At the optB86b-vdW level, NbSeTe [P3m1, no. 156] (remark: doubtful: it includes the strain energy of another functional's geometry) shows an enthalpy of formation of -0.63 eV per atom.
According to DFT (PBE), ordered Na₀.₆Li₀.₄Cl [C2/m, no. 12] has an effective mass of electrons of 0.43 m₀.